DFT results

Compound & Space group & Functional & Calculated band gap [eV] \\
\hline
WBe4N4 & #194 & r²SCAN & 0.0 \\
Tl5Ca6F2 & #139 & GGA-PBE & 0.0 \\